Computed values

1. CrMoN<sub>2</sub> in Pmm2, No. 25: WC mean density of states in a window of roughly ±0.4 eV centred on E<sub>F</sub> 0.624 states/eV per atom
2. S-phase MgCuAl<sub>2</sub>, neutral H in an interstitial position, supercell size: 32 atoms: r²SCAN mean density of states in a window of roughly ±0.4 eV centred on E<sub>F</sub> 0.240 states/eV per atom
3. HfZrCN in R3m, P substituting for C, 1 in 7: LDA mean density of states in a window of roughly ±0.4 eV centred on E<sub>F</sub> 0.243 states/eV per atom
4. C54-TiSi<sub>2</sub>, Ti-site Mn, biaxial ε<sub>∥</sub> = -3% on (010), doping level 1/12: PBE (remark: doubtful: the average over energy may be far from the value at the Fermi level itself, and can even change the other way) mean density of states in a window of roughly ±0.4 eV centred on E<sub>F</sub> 0.346 states/eV per atom
5. HfNbC<sub>2</sub> in P3m1, No. 156, C-site N, substituted fraction x = 1/18: optB88-vdW mean density of states in a window of roughly ±0.4 eV centred on E<sub>F</sub> 0.421 states/eV per atom
6. MnVO<sub>4</sub> in Cmmm, No. 65, vanadium-site Ti, doped with 25% titanium: r²SCAN (remark: doubtful) mean density of states in a window of roughly ±0.4 eV centred on E<sub>F</sub> 0.196 states/eV per atom, electron spin polarization in an energy window around E<sub>F</sub> 85.79 %
7. Ti<sub>4</sub>GaAlC<sub>2</sub> in P-6m2, No. 187: AM05 mean density of states in a window of roughly ±0.4 eV centred on E<sub>F</sub> 0.378 states/eV per atom
8. NbWSe<sub>4</sub> in P-6m2, No. 187, W-site vanadium, substituted fraction x = 1/4: GFN1-xTB (tight binding) (remark: doubtful: the cells may differ in a second way, such as a distortion that only some of them made, so their differences needn't come from the stated change) mean density of states in a window of roughly ±0.4 eV centred on E<sub>F</sub> 0.740 states/eV per atom